With GAM, we obtain for AlCuPdIr in F-43m a volume of 14 Å³ per atom.

With MVS, we obtain for NaMoGa2F6 in Fm-3m a net magnetization of 0.3 μB/atom.